Compound; Space group; Case; Theory; Remark; Result
orthorhombic Ta-Ru-Al compound Ta2RuAl; Immm, no. 71; on the lattice of Mo2RuAl; PBEsol; -; calculated band gap 0.00 eV
BNbO4; I-4; -; AM05; doubtful; reciprocal of the direction-averaged inverse hole effective mass 2.065 m0
monoclinic In3GaSe3S; Cm, no. 8; -; r2SCAN-L; -; reciprocal of the direction-averaged inverse hole effective mass 0.283 m0
Ti2ZnGe; P4/mmm; -; HSEsol; -; θ_D^el 484.8 K